First-principles data

Within r2SCAN + T-matrix and Boltzmann transport, boron on the carbon site (B_C) in 3C-SiC (charge state -1, free-carrier scattering neglected, defect concentration 1 × 10²⁰ cm⁻³) (remark: this method missed its lab check on dopants that give free carriers; the defect's scattering is probably a little low; the change in the bonds probably reaches beyond the atoms calculated) is found to have a phonon thermal conductivity degradation (T = 300 K) of 9.5 % and a 300 K thermal resistivity rise due to defects of 0.21 m K/kW.
Within ωB97X-D3(BJ), gaseous HfCpH3 (name: (cyclopentadienyl)trihydridohafnium) is found to have a Hf Hirshfeld charge of 0.56 e, a Hirshfeld charge on the Cp ligand of 0.05 e and a Hirshfeld charge of each terminal hydrogen attached directly to the central hafnium of -0.20 e.
an O vacancy in amorphous In-Ga-Zn oxide (In:Ga:Zn = 10:1:1) (177-atom sample no. 4, Fermi level at the conduction band minimum, against ½O2) was studied in HSE06 hybrid DFT (remark: a learned potential made the glass; not checked against measurements; a lower path may be missing), where its formation energy of the most stable site plus percolation barrier for migration, charge +2 equals 2.29 eV.
The boron–germanium complex (B_Si–Ge_Si) in α-quartz SiO2 [P3221] (charge +1, spin 1, about C1 symmetry, nucleus: O with 1 B at 1.41 Å and 1 Si at 1.66 Å, 2.2 Å from the atom with the most spin) was studied in r2SCAN on HSE06 geometries (remark: HSE06, which gave the structure, may spread the hole too far; in a test radical the isotropic part was over 25% off the all-electron value), where its isotropic part of the ¹⁷O hyperfine tensor equals -30.9 MHz and its b(¹⁷O) in A∥ = a + 2b equals -23.8 MHz.
Within ωB97X-D3(BJ), gaseous CoCp(CO)2⁻ (doublet, anion of: dicarbonyl(cyclopentadienyl)cobalt) is found to have a zero-point energy E_ZP of 2.639 eV.
Within ωB97X-D3(BJ), the metathesis reaction MoO2I2 + Al(CH3)2Cl → MoO2ClI + Al(CH3)2I in the gas phase is found to have a distance between the newly bonded Mo and Cl atoms in the first product of 2.24 Å, a Mayer bond order between the newly bonded Mo and Cl atoms in the first product of 1.00, a q_Hirshfeld(Mo) in product 1 of 0.82 e, an Al-I distance (new bond, second product) of 2.47 Å, a Mayer bond order of the new Al-I bond in the second product of 1.13 and a Hirshfeld (stockholder) charge on the second product's Al atom of 0.53 e.
Mg and Zr co-doped wurtzite Al0.75Sc0.25N (2.08% and 2.08% of cation sites, respectively) (zero external stress, random alloy modelled by one Al34Sc12ZrMgN48 SQS) was studied in r2SCAN+rVV10 (remark: not checked against measurements), where its a equals 3.236 Å and its c-axis lattice constant equals 5.010 Å.
Within r2SCAN+rVV10, the monoclinic polymorph of HfO2 (space group P21/c) (film constrained in plane to the (011) net of the polar phase, biaxially strained by -3%, in its own energetically favored orientation) is found to have an angle between the a and c axes of the monoclinic cell (β) of 97.9 deg, a unit-cell volume per cation site of 34.64 Å3 and a mean in-plane stress (tensile positive) of 1.3 GPa.
Within rev-vdW-DF2, the band of the symmetric Si-Cl stretch of Cl bonded to Si (mixed with the motion of the slab's own bonds; skeletal bend at Si bonded to three Cl and O; one mode per cell) at the reacting site after the step O-H* + SiCl4 → O-SiCl3* + HCl on OH-terminated α-Al2O3(0001) with 15.3 bridging OH nm⁻² (1.4 nm² supercell) (remark: not checked against measurements; the product may have lower forms; less sure, as it couples to atoms that were held) is found to have an infrared intensity I_⊥ (per cell, field perpendicular to the surface plane) of 32 km/mol.
Within LAK on r2SCAN geometries, a Zn atom (bonded to 4 O; to 3 O without the defect; 2.54 Å from the defect) at interstitial H (charge -1; as a hydroxyl; nearest metals Zn at 2.5 Å, Zn at 2.5 Å, In at 2.6 Å, Ga at 2.7 Å and Ga at 2.9 Å) in amorphous InGaZnO4 of low density (5.53 g/cm³) (remark: such values missed their lab check; a learned potential made the glass; metals trap two of the electrons, and in HSE06 such forms are almost never as stable as charge +1) is found to have a ⁶⁷Zn quadrupolar coupling constant C_Q of -32.1 MHz.
Within PBE0-D3(BJ)/SMD//B3LYP-D4 with 12 explicit outer waters, the loss of H⁺ from the neutral complex [FeF2(H2O)4] to give [FeF2(OH)(H2O)3]⁻ in water (remark: the same calculation in ωB97M-V/SMD missed its lab check; the method's mean absolute error on like measurements is 2.2 log units) is found to have an acid dissociation exponent at 25 °C of 10.9.
Within ωB97X-D3(BJ), the protonolysis reaction ZnCl2(g) + HI(g) → ZnClI(g) + HCl(g) is found to have a distance between the newly bonded Zn and I atoms in the first product of 2.39 Å, a Mayer bond order between the newly bonded Zn and I atoms in the first product of 1.20, a q_Hirshfeld(Zn) in product 1 of 0.49 e, a H-Cl distance (new bond, second product) of 1.28 Å and a Mayer bond order of the new H-Cl bond in the second product of 0.99.